compound	space group	case	measured	method	remark	effective mass of electrons [m0]
double perovskite strontium aluminum tantalate	Fm3̄m	+0.5% isotropic strain within the (110) plane	-	r²SCAN	-	0.86
Sc6WO12	R-3	-	-	AK13	doubtful	6.01
Al₂AsP	Pmn2₁	+2.4% strain along the [010] axis, no transverse cell relaxation	-	vdW-DF-cx	-	0.32
calcium hexafluorotitanate (CaTiF₆)	Fm3̄m	+1% isotropic strain within the (001) plane	-	r²SCAN	doubtful	5.28
Ca4MgTe5	R-3m	at 1.5 GPa	-	r²SCAN	-	0.38
PdSe2F2	P-1	-	-	r2SCAN+rVV10	-	1.20
H₂OSe	Pca2₁	under 3 GPa pressure	-	r2SCAN+D3(BJ)	-	0.36
AsOI	P-1	-	-	DFT-LDA	-	0.44
InSe	-	sheet, +1.6% uniaxial strain along a shortest lattice vector, other dimensions held	-	GGA-PBEsol	-	0.17
O₅Pb₂Sc₂	P4/mmm	same cell size and shape as Ba₂Sc₂O₅	-	mBEEF	-	0.30
NiAs-type barium oxide	P6₃/mmc	under 4 GPa pressure	BaO (phase not stated) at ambient pressure: electron mass = 0.59 m_e (600 K, Hall mobility)	GLLB-SC	-	0.53
AuF₆I	Fm3̄m	-	-	optB88-vdW	-	0.63
Cd₇SeTe₇Zn	Pmm2	-	-	r²SCAN	-	0.09
La₂NbO₈Ta	C2	-1.6% isotropic strain within the (100) plane	-	SCAN	doubtful	3.17
C8H6IN	P-1	-	-	optB88-vdW	-	3.02
B₂GeMgO₆	R3̄	-	-	GGA-PBEsol	-	1.05
MgAgAs-type GePtTi	-	-1.2% isotropic strain within the (110) plane	-	TASK	doubtful	0.58
alpha-tin selenide	-	-	-	rev-vdW-DF2	-	0.16
Mg2V2O7	P-1	+1.5% biaxial strain in the (001) plane	-	r²SCAN	-	6.17
C₄H₈N₂O₂Se	P1̄	under 4.5 GPa pressure	-	HSE06+D3	-	2.73
KAg2TlSe2	P-3m1	-	-	HSE	-	0.11
BaHSeI	P63mc	on the lattice of BaHSI	-	PBEsol+D3(BJ)	-	0.72
Br₄CdNa₂	Cmmm	uniaxial strain ε = -0.75% along [001]	-	GGA-PBEsol	-	0.35
Br₂ISc	C2/m	-1.2% isotropic strain within the (001) plane	-	TASK	doubtful	1.90